Relaxed structures from a DFT study of these cases:
- an N vacancy with added H near the interface of Si3N4 on Si(001)
- an N vacancy near the interface of Si3N4 on Si(001)

They can include metastable forms and reference structures, such as a clean host or a free molecule. Learned potentials proposed many of the starting structures, and made any amorphous part.

A periodic cell (H19N71Si163, charge +1, net moment 1 μB), relaxed in r2SCAN:
253
Lattice="11.5491 0 0 0 11.5491 0 0.5542 0.4135 28.1478" pbc="T T T"
N 6.85 3.517 0.024
N 11.387 5.033 0.07
Si 6.577 8.927 0.086
N 6.573 10.611 0.163
H 0.103 5.99 0.27
N 4.026 3.939 0.466
N 4.157 0.186 0.598
Si 9.729 0.441 0.828
Si 9.921 4.548 0.976
Si 9.727 8.445 0.984
Si 2.465 3.467 1.152
Si 5.632 3.789 1.216
Si 2.81 7.723 1.333
Si 2.542 11.509 1.262
Si 5.647 11.395 1.445
Si 5.205 7.816 1.565
Si 9.973 2.365 2.225
Si 2.117 5.664 2.349
Si 9.766 6.374 2.38
Si 5.881 5.791 2.518
Si 9.631 10.187 2.493
Si 5.989 1.911 2.583
Si 2.157 9.628 2.591
Si 2.265 1.807 2.71
Si 5.714 9.659 2.953
Si 8.035 2.16 3.725
Si 0.179 6.051 3.707
Si 0.201 2.148 3.797
Si 7.869 6.043 3.777
Si 0.095 9.877 3.779
Si 3.959 5.764 3.892
Si 7.825 9.84 3.964
Si 4.143 1.929 4.061
Si 3.833 9.727 4.234
Si 0.18 4.107 5.117
Si 7.927 4.074 5.12
Si 0.161 7.92 5.148
Si 0.161 0.222 5.198
Si 7.891 0.269 5.227
Si 7.85 7.878 5.247
Si 4.041 3.924 5.308
Si 3.943 7.691 5.325
Si 4.001 0.121 5.497
Si 9.824 4.059 6.519
Si 9.805 0.181 6.601
Si 2.059 4.032 6.569
Si 6.017 4.031 6.562
Si 2.016 7.843 6.616
Si 5.926 7.835 6.601
Si 9.805 7.856 6.557
Si 2.008 0.204 6.69
Si 6.009 0.187 6.684
Si 9.808 2.152 7.916
Si 9.808 5.949 7.938
Si 9.801 9.77 7.947
Si 5.973 2.148 7.98
Si 2.034 2.155 7.987
Si 2.049 5.933 7.963
Si 5.964 5.931 7.96
Si 2.064 9.768 7.97
Si 5.967 9.756 7.97
Si 4.004 2.159 9.293
Si 7.906 2.154 9.314
Si 11.681 2.156 9.348
Si 11.705 5.937 9.336
Si 4.005 5.961 9.284
Si 7.883 5.952 9.311
Si 7.88 9.742 9.334
Si 11.713 9.75 9.342
Si 4.015 9.779 9.299
Si 4.012 0.189 10.589
Si 7.887 0.186 10.595
Si 11.713 0.177 10.616
Si 3.995 4.076 10.676
Si 7.878 4.071 10.711
Si 11.71 4.068 10.738
Si 7.869 7.825 10.734
Si 11.72 7.827 10.736
Si 4.01 7.854 10.692
Si 2.099 0.211 11.948
Si 5.947 0.229 11.912
Si 5.912 4.094 12.035
Si 9.797 11.672 11.953
Si 2.106 4.09 12.088
Si 9.794 4.081 12.087
Si 2.11 7.842 12.107
Si 5.915 7.841 12.091
Si 9.794 7.799 12.099
Si 9.812 2.06 13.245
Si 2.139 2.111 13.339
Si 5.881 2.134 13.298
Si 2.065 9.862 13.32
Si 5.974 9.881 13.271
Si 9.79 9.769 13.353
Si 5.88 5.927 13.545
Si 2.132 5.947 13.584
Si 9.803 5.937 13.58
Si 7.862 2.028 14.499
Si 11.723 2.023 14.582
Si 4.039 10.031 14.556
Si 7.856 9.76 14.679
Si 11.704 9.784 14.71
Si 4.021 2.21 14.77
Si 7.813 5.883 14.9
Si 11.761 5.932 14.977
Si 4.019 5.955 15.087
Si 7.849 11.748 15.921
Si 7.902 3.771 16.015
Si 4.123 8.24 15.968
Si 11.641 11.73 16.017
Si 3.999 0.292 16.099
Si 11.709 3.793 16.081
Si 7.762 7.893 16.153
Si 11.84 7.981 16.24
Si 3.982 3.855 16.52
H 9.623 9.798 17.153
Si 9.685 0.688 17.285
Si 9.793 3.161 17.277
Si 9.743 8.305 17.303
Si 2.36 8.678 17.388
Si 6.006 11.749 17.354
Si 1.994 11.784 17.393
Si 6.173 3.326 17.524
Si 5.899 8.575 17.471
Si 1.806 3.312 17.702
N 6.067 10.192 18.187
N 2.123 10.245 18.262
N 6.192 1.658 18.379
N 1.647 1.642 18.483
N 2.781 7.426 18.542
N 6.713 4.453 18.825
N 5.659 7.424 18.761
H 6.854 10.164 18.849
N 9.806 4.006 18.876
N 1.328 4.522 18.917
H 6.417 6.751 18.85
H 11.591 7.202 18.915
N 4.013 5.078 19.381
Si 4.193 6.819 19.39
Si 9.945 11.153 19.394
Si 1.373 7.333 19.536
N 11.152 9.885 19.456
Si 8.229 4.158 19.639
Si 9.841 8.711 19.608
Si 11.334 4.251 19.751
Si 1.266 10.136 19.794
Si 0.793 1.367 20.041
Si 5.385 4.222 20.037
Si 6.241 2.029 20.08
N 8.763 10.079 20.118
N 10.686 0.859 20.237
Si 2.47 4.874 20.221
H 10.073 1.647 20.412
N 7.708 2.729 20.616
N 0.503 2.925 20.649
N 1.686 8.724 20.56
H 4.958 0.311 20.737
N 1.749 6.307 20.805
N 1.614 11.53 20.808
H 6.21 8.8 20.899
N 9.328 7.778 20.997
H 3.924 9.92 21.029
N 8.39 5.111 21.082
N 4.173 7.113 21.181
N 5.738 0.691 21.286
N 10.953 5.066 21.268
H 6.567 5.561 21.541
Si 2.59 7.664 21.538
N 5.759 4.943 21.578
Si 8.401 9.232 21.602
N 3.103 4.31 21.749
Si 9.621 6.172 21.692
N 6.65 9.251 21.704
N 4.012 10.394 21.926
Si 11.231 3.479 22.03
Si 8.268 3.645 21.984
Si 4.317 5.623 22.167
Si 2.643 11.468 22.24
N 3.177 1.573 22.337
Si 4.871 1.95 22.327
N 9.742 2.782 22.333
Si 5.682 10.471 22.384
H 11.615 8.759 22.5
Si 2.483 3.097 22.818
H 11.036 11.553 22.811
N 11.326 7.961 23.055
N 2.433 8.066 23.116
N 0.804 3.025 23.206
N 8.979 9.535 23.242
N 9.305 6.417 23.427
N 7.974 3.821 23.696
N 8.216 0.929 23.849
Si 9.838 8.077 23.844
N 2.107 10.832 23.814
N 10.903 11.516 23.821
N 5.447 1.937 23.944
Si 9.087 2.418 23.872
N 4.247 5.893 23.873
Si 1.125 7.413 23.936
N 6.094 10.791 24.024
N 1.383 5.765 24.061
H 4.456 7.9 24.233
Si 9.245 11.073 24.195
Si 2.684 9.233 24.323
N 3.101 3.496 24.35
Si 6.626 0.837 24.532
H 0.621 5.25 24.497
Si 8.395 5.331 24.484
Si 2.845 5.176 24.727
N 4.33 8.809 24.672
Si 11.972 2.73 24.835
Si 0.806 11.531 24.792
N 7.041 6.297 24.881
N 10.261 2.515 25.039
Si 5.5 5.622 25.013
Si 4.456 2.775 25.13
N 1.423 8.417 25.33
Si 5.58 9.727 25.327
N 1.291 1.482 25.54
N 10.111 8.39 25.562
N 5.236 4.129 25.803
N 11.938 4.078 25.885
N 8.813 10.827 25.866
N 9.107 4.879 26.009
N 6.591 0.972 26.249
Si 10.296 3.716 26.237
N 11.905 10.698 26.16
N 6.987 8.827 26.284
Si 11.68 9.02 26.277
N 3.917 1.719 26.363
Si 6.765 7.064 26.445
Si 8.828 9.211 26.367
N 2.812 5.319 26.464
N 4.739 10.564 26.518
N 5.183 6.516 26.55
Si 5.03 0.609 27.038
Si 2.289 1.71 26.97
H 4.026 10.023 26.992
Si 1.405 4.572 27.148
Si 4.434 5.065 27.075
Si 8.022 11.911 27.084
H 10.248 3.229 27.611
Si 8.578 5.067 27.685
N 7.783 6.567 27.688
Si 12.002 11.058 27.845
N 9.057 1.314 27.922
N 2.039 3.184 27.941
H 2.992 8.325 28.047
N 11.613 9.227 28.038
N 2.036 11.873 28.012
H 7.747 2.964 28.13
H 8.376 7.293 28.08
N 8.853 8.978 28.07

A periodic cell (H19N71Si163), relaxed in r2SCAN:
253
Lattice="11.5491 0 0 0 11.5491 0 0.5542 0.4135 28.1478" pbc="T T T"
N 6.873 3.506 0.027
N 11.418 5.021 0.054
Si 6.586 8.921 0.067
H 0.109 5.991 0.223
N 6.597 10.608 0.164
N 4.045 3.927 0.447
N 4.175 0.206 0.585
Si 9.738 0.447 0.809
Si 9.95 4.541 0.961
Si 9.738 8.452 0.982
Si 2.485 3.462 1.132
Si 5.645 3.786 1.205
Si 2.563 11.517 1.245
Si 2.82 7.724 1.331
Si 5.661 11.396 1.429
Si 5.215 7.821 1.559
Si 9.984 2.364 2.219
Si 2.129 5.662 2.34
Si 9.783 6.37 2.368
Si 5.887 5.793 2.509
Si 9.637 10.196 2.488
Si 5.997 1.911 2.58
Si 2.166 9.637 2.581
Si 2.275 1.812 2.701
Si 5.716 9.665 2.947
Si 8.042 2.166 3.724
Si 0.19 6.052 3.703
Si 0.21 2.15 3.793
Si 7.879 6.045 3.766
Si 0.101 9.883 3.774
Si 3.966 5.768 3.888
Si 7.828 9.848 3.959
Si 4.148 1.934 4.058
Si 3.836 9.734 4.23
Si 0.182 4.111 5.116
Si 7.928 4.082 5.119
Si 0.164 7.925 5.144
Si 0.164 0.226 5.199
Si 7.891 0.274 5.227
Si 7.852 7.883 5.24
Si 4.041 3.93 5.307
Si 3.943 7.697 5.322
Si 3.998 0.127 5.497
Si 9.824 4.067 6.521
Si 9.804 0.188 6.604
Si 2.057 4.039 6.572
Si 6.015 4.04 6.563
Si 2.015 7.849 6.617
Si 5.926 7.842 6.598
Si 9.805 7.863 6.556
Si 2.007 0.209 6.695
Si 6.006 0.194 6.686
Si 9.801 2.161 7.92
Si 9.803 5.958 7.943
Si 2.027 2.162 7.992
Si 5.965 2.157 7.982
Si 2.042 5.941 7.97
Si 5.956 5.94 7.963
Si 2.057 9.772 7.977
Si 5.961 9.762 7.973
Si 9.795 9.776 7.952
Si 3.996 2.169 9.299
Si 7.896 2.165 9.318
Si 11.697 5.948 9.349
Si 3.997 5.971 9.293
Si 7.874 5.963 9.317
Si 4.008 9.785 9.307
Si 7.871 9.751 9.339
Si 11.673 2.166 9.354
Si 11.704 9.755 9.354
Si 4 0.198 10.596
Si 7.872 0.198 10.599
Si 11.7 0.187 10.623
Si 3.982 4.085 10.687
Si 7.862 4.082 10.718
Si 7.853 7.835 10.744
Si 3.998 7.863 10.706
Si 11.697 4.077 10.75
Si 11.704 7.836 10.76
Si 5.932 0.241 11.921
Si 2.084 0.224 11.957
Si 5.896 4.105 12.05
Si 9.78 11.686 11.958
Si 2.092 4.099 12.104
Si 9.775 4.092 12.096
Si 9.769 7.808 12.122
Si 2.1 7.854 12.13
Si 5.901 7.851 12.109
Si 5.862 2.143 13.313
Si 9.787 2.071 13.254
Si 2.05 9.883 13.336
Si 5.956 9.896 13.284
Si 2.124 2.121 13.357
Si 9.76 9.79 13.365
Si 5.859 5.936 13.567
Si 9.772 5.937 13.603
Si 2.118 5.954 13.609
Si 7.84 2.026 14.517
Si 11.698 2.044 14.59
Si 4.025 10.06 14.575
Si 7.83 9.781 14.703
Si 11.676 9.809 14.713
Si 4.005 2.22 14.791
Si 7.78 5.863 14.936
Si 11.735 5.95 14.99
Si 4.003 5.959 15.123
Si 4.086 8.264 15.98
Si 7.804 11.767 15.965
Si 11.606 11.753 16.024
Si 3.991 0.318 16.139
Si 7.847 3.735 16.065
Si 11.682 3.812 16.092
Si 7.744 7.895 16.155
Si 11.803 8.01 16.243
Si 3.976 3.835 16.572
H 9.582 9.815 17.154
Si 9.656 0.696 17.309
Si 9.768 3.17 17.293
Si 9.712 8.325 17.32
Si 1.96 0.282 17.393
Si 2.306 8.753 17.382
Si 5.884 8.597 17.457
Si 5.981 11.763 17.457
Si 6.16 3.203 17.642
Si 1.779 3.343 17.716
N 6.041 10.183 18.201
N 2.074 10.303 18.262
N 1.612 1.676 18.474
N 6.199 1.584 18.576
N 2.719 7.559 18.565
N 6.69 4.442 18.821
N 5.635 7.485 18.759
N 9.772 4.023 18.881
N 1.291 4.569 18.912
H 6.367 6.789 18.861
H 11.554 7.26 18.943
H 6.746 10.129 18.945
N 3.929 5.277 19.286
Si 4.141 6.969 19.388
Si 9.91 11.157 19.426
N 11.127 9.901 19.458
Si 1.326 7.421 19.58
Si 9.826 8.719 19.63
H 4.732 3.055 19.733
Si 8.188 4.132 19.66
Si 11.306 4.265 19.749
Si 1.24 10.188 19.812
Si 5.279 4.404 19.876
Si 0.78 1.383 20.043
N 10.67 0.868 20.239
Si 2.444 4.968 20.191
N 8.743 10.07 20.156
Si 6.35 1.693 20.376
H 10.062 1.658 20.423
N 7.713 2.717 20.623
N 0.484 2.939 20.622
N 1.637 8.793 20.611
N 1.735 6.382 20.821
N 1.608 11.569 20.817
H 4.067 10.216 20.874
N 9.332 7.759 21.002
N 8.373 5.092 21.102
H 6.151 8.513 21.133
N 4.17 7.178 21.18
N 10.949 5.067 21.272
N 6.098 0.421 21.549
N 5.697 4.937 21.462
H 6.581 5.444 21.49
Si 2.602 7.751 21.551
Si 8.367 9.186 21.628
N 3.099 4.341 21.683
Si 9.615 6.159 21.696
N 6.649 9.096 21.804
N 4.021 10.342 21.887
Si 11.259 3.475 22.027
Si 8.295 3.615 21.993
Si 4.308 5.65 22.124
Si 5.045 1.75 22.2
Si 2.713 11.464 22.216
N 3.285 1.555 22.285
N 9.774 2.771 22.342
Si 5.737 10.466 22.338
H 11.632 8.752 22.506
Si 2.566 3.07 22.745
H 11.06 11.531 22.808
N 11.344 7.958 23.067
N 2.45 8.066 23.142
N 0.868 2.994 23.163
N 9 9.522 23.252
N 9.325 6.405 23.433
N 8 3.804 23.702
N 4.282 5.887 23.839
Si 9.855 8.07 23.848
N 2.149 10.835 23.808
N 10.931 11.497 23.819
N 8.256 0.913 23.881
N 5.492 1.943 23.886
Si 9.115 2.396 23.879
Si 1.143 7.407 23.945
N 1.41 5.759 24.041
N 6.103 10.753 24.041
H 4.468 7.909 24.231
Si 9.27 11.056 24.199
N 3.142 3.488 24.293
Si 2.701 9.236 24.338
Si 6.633 0.809 24.494
H 0.651 5.237 24.471
Si 8.422 5.314 24.483
Si 2.877 5.157 24.685
N 4.329 8.789 24.718
Si 12.025 2.727 24.796
Si 0.842 11.524 24.774
N 7.072 6.284 24.884
N 10.313 2.511 25.021
Si 5.526 5.614 24.99
Si 4.498 2.757 25.06
N 1.435 8.409 25.345
Si 5.586 9.726 25.328
N 1.321 1.479 25.525
N 10.129 8.375 25.573
N 5.261 4.115 25.768
N 11.979 4.076 25.853
N 8.846 10.811 25.88
N 9.139 4.858 26.01
N 6.607 0.959 26.229
Si 10.345 3.704 26.22
N 11.933 10.699 26.151
N 3.945 1.72 26.326
N 7.004 8.812 26.306
Si 11.693 9.022 26.274
N 2.844 5.297 26.429
Si 6.786 7.046 26.444
Si 8.846 9.197 26.372
N 5.206 6.496 26.541
N 4.763 10.551 26.546
Si 2.323 1.71 26.941
Si 5.05 0.611 27.013
Si 4.462 5.037 27.042
H 4.042 10.019 27.015
Si 1.438 4.567 27.119
Si 8.034 11.906 27.065
H 10.325 3.229 27.602
Si 8.603 5.051 27.677
N 7.803 6.548 27.691
Si 12.022 11.067 27.831
N 9.063 1.321 27.909
N 2.064 3.181 27.925
H 2.999 8.322 28.046
N 11.623 9.241 28.039
N 2.057 11.881 27.999
H 7.766 2.951 28.13
H 8.393 7.279 28.079
N 8.864 8.963 28.079

A periodic cell (H19N71Si163, charge -2), relaxed in r2SCAN:
253
Lattice="11.5491 0 0 0 11.5491 0 0.5542 0.4135 28.1478" pbc="T T T"
N 6.854 3.501 0.036
N 11.403 5.025 0.059
Si 6.6 8.908 0.069
H 0.072 6.004 0.209
N 6.615 10.593 0.192
N 4.032 3.926 0.457
N 4.175 0.186 0.592
Si 9.744 0.443 0.829
Si 9.943 4.533 0.974
Si 9.761 8.441 0.987
Si 2.467 3.473 1.142
Si 5.63 3.781 1.218
Si 2.821 7.73 1.328
Si 2.562 11.516 1.256
Si 5.659 11.383 1.44
Si 5.214 7.82 1.558
Si 9.983 2.364 2.232
Si 2.121 5.673 2.342
Si 9.782 6.369 2.375
Si 5.878 5.793 2.515
Si 9.639 10.19 2.491
Si 5.988 1.905 2.585
Si 2.159 9.636 2.585
Si 2.269 1.816 2.703
Si 5.709 9.655 2.955
Si 8.034 2.172 3.723
Si 0.185 6.058 3.709
Si 0.208 2.156 3.801
Si 7.872 6.051 3.766
Si 0.099 9.89 3.78
Si 3.956 5.778 3.891
Si 7.824 9.848 3.955
Si 4.139 1.943 4.059
Si 3.828 9.736 4.233
Si 0.177 4.119 5.121
Si 7.92 4.088 5.12
Si 0.156 0.234 5.205
Si 7.882 0.279 5.222
Si 0.156 7.933 5.15
Si 7.84 7.89 5.243
Si 4.03 3.939 5.309
Si 3.928 7.704 5.331
Si 3.985 0.134 5.494
Si 9.817 4.079 6.52
Si 9.791 0.2 6.602
Si 2.05 4.049 6.577
Si 6.004 4.056 6.561
Si 2 7.861 6.627
Si 5.912 7.856 6.601
Si 9.792 7.878 6.556
Si 1.998 0.221 6.699
Si 5.994 0.207 6.681
Si 9.788 2.173 7.915
Si 9.787 5.973 7.936
Si 9.774 9.794 7.947
Si 2.021 2.176 7.996
Si 5.949 2.172 7.974
Si 2.028 5.952 7.971
Si 5.938 5.955 7.961
Si 2.039 9.788 7.982
Si 5.942 9.78 7.971
Si 3.989 2.19 9.305
Si 7.88 2.187 9.308
Si 3.98 5.992 9.293
Si 7.858 5.985 9.306
Si 11.68 5.968 9.34
Si 3.989 9.805 9.31
Si 7.852 9.773 9.336
Si 11.659 2.183 9.35
Si 11.679 9.779 9.351
Si 3.984 0.219 10.601
Si 7.849 0.223 10.594
Si 11.682 0.21 10.626
Si 3.965 4.112 10.691
Si 7.838 4.105 10.706
Si 11.668 4.099 10.741
Si 3.976 7.883 10.708
Si 7.831 7.853 10.738
Si 11.691 7.857 10.747
Si 5.916 0.265 11.924
Si 9.755 0.176 11.952
Si 2.066 0.252 11.96
Si 5.886 4.15 12.046
Si 2.06 4.129 12.087
Si 9.743 4.121 12.085
Si 9.756 7.82 12.099
Si 2.076 7.881 12.128
Si 5.879 7.873 12.104
Si 9.744 2.112 13.258
Si 2.076 2.16 13.349
Si 5.815 2.186 13.293
Si 9.754 9.807 13.319
Si 2.045 9.912 13.34
Si 5.943 9.91 13.282
Si 2.089 5.977 13.593
Si 5.843 5.976 13.577
Si 9.747 5.966 13.595
Si 7.78 2.088 14.504
Si 11.654 2.098 14.599
Si 4.023 10.075 14.588
Si 7.846 9.786 14.669
Si 11.647 9.851 14.684
Si 3.956 2.274 14.768
Si 7.768 5.946 14.96
Si 11.707 5.968 14.977
Si 3.969 5.959 15.109
Si 7.791 11.774 15.88
Si 11.546 0.24 16.003
Si 4.058 8.238 15.953
Si 3.961 0.379 16.098
Si 7.798 3.81 16.05
Si 11.677 3.852 16.13
Si 7.787 7.985 16.224
Si 11.75 8.035 16.183
Si 3.963 3.84 16.595
Si 1.921 0.275 17.321
Si 9.584 0.783 17.261
Si 9.714 3.246 17.265
Si 2.234 8.706 17.304
H 9.714 9.913 17.302
Si 9.774 8.412 17.42
Si 5.842 8.617 17.434
Si 5.99 11.799 17.357
Si 6.168 3.22 17.66
Si 1.786 3.334 17.762
N 5.957 10.233 18.14
N 1.991 10.288 18.149
N 1.612 1.644 18.428
N 6.344 1.578 18.475
N 2.532 7.456 18.466
H 11.481 6.602 18.737
N 5.481 7.582 18.766
N 9.699 4.066 18.865
N 6.619 4.452 18.858
N 1.268 4.481 19.019
H 5.361 10.23 18.968
N 3.883 5.227 19.319
H 6.276 7.21 19.274
Si 4.017 6.955 19.369
Si 1.048 7.333 19.379
Si 9.194 11.593 19.518
Si 8.132 4.185 19.684
Si 11.239 4.174 19.749
Si 10.106 8.658 19.743
N 11.846 8.858 19.835
Si 1.62 10.055 19.845
Si 0.775 1.233 19.943
Si 5.228 4.311 19.938
N 10.853 0.307 19.959
H 4.749 2.908 19.98
Si 7.137 1.242 20.116
Si 2.374 5.066 20.236
N 9.118 10.001 20.241
N 11.811 2.729 20.538
N 2.892 9.145 20.459
N 7.643 2.794 20.63
N 1.692 6.593 20.756
H 10.986 11.259 20.765
N 1.681 11.518 20.829
H 6.273 8.916 20.866
N 9.36 7.695 21.028
H 3.608 9.744 20.967
N 8.36 5.091 21.157
N 4.228 7.029 21.202
N 10.955 4.966 21.291
N 6.166 0.652 21.486
N 5.661 4.801 21.547
Si 2.756 7.807 21.467
H 6.516 5.359 21.561
Si 8.459 9.164 21.626
N 2.968 4.431 21.734
Si 9.637 6.113 21.73
N 6.744 9.323 21.672
Si 11.199 3.329 21.986
Si 8.276 3.585 22.007
N 3.295 1.656 22.245
Si 5.067 1.841 22.224
Si 4.288 5.586 22.158
N 4.158 10.565 22.168
Si 5.796 10.643 22.323
Si 2.813 11.535 22.262
N 9.715 2.668 22.357
H 11.586 8.761 22.498
Si 2.536 3.105 22.748
H 11.061 11.515 22.86
N 2.434 8.186 23.035
N 0.84 2.956 23.134
N 11.349 7.956 23.064
N 9.015 9.486 23.287
N 9.363 6.372 23.476
N 8.003 3.798 23.726
N 2.127 10.921 23.835
N 8.263 0.918 23.949
N 5.469 1.901 23.938
Si 9.106 2.394 23.917
N 4.271 5.891 23.866
Si 1.195 7.47 23.895
Si 9.878 8.043 23.875
N 10.907 11.496 23.863
N 1.44 5.818 24.029
N 6.252 10.75 24.063
H 4.496 7.959 24.165
Si 9.25 11.039 24.235
N 3.107 3.499 24.312
Si 2.753 9.331 24.251
H 0.635 5.31 24.376
Si 8.424 5.302 24.505
Si 6.649 0.81 24.553
Si 2.867 5.176 24.705
N 4.35 8.803 24.711
Si 12.029 2.753 24.788
Si 0.828 11.549 24.804
N 7.072 6.274 24.897
N 10.322 2.537 25.034
Si 5.518 5.616 25.005
Si 4.468 2.754 25.077
N 1.479 8.469 25.293
Si 5.621 9.739 25.292
N 1.294 1.507 25.559
N 10.163 8.365 25.594
N 5.243 4.113 25.777
N 11.989 4.117 25.831
N 8.858 10.799 25.921
N 9.133 4.851 26.039
Si 10.365 3.725 26.23
N 11.931 10.711 26.177
N 6.616 0.98 26.283
N 7.028 8.8 26.32
Si 11.739 9.027 26.262
N 3.93 1.726 26.354
Si 8.873 9.18 26.391
N 2.839 5.316 26.45
Si 6.792 7.042 26.457
N 4.794 10.559 26.522
N 5.212 6.492 26.56
H 4.046 10.023 26.943
Si 5.046 0.614 27.023
Si 2.306 1.721 26.961
Si 1.43 4.583 27.12
Si 4.456 5.039 27.055
Si 8.043 11.9 27.097
H 10.385 3.242 27.611
Si 8.592 5.04 27.699
N 7.8 6.54 27.711
N 9.072 1.326 27.928
N 2.044 3.196 27.934
Si 12.025 11.06 27.852
H 3 8.332 28.044
N 11.651 9.227 28.045
N 2.053 11.889 28.017
H 7.742 2.945 28.133
H 8.4 7.268 28.09
N 8.881 8.944 28.096
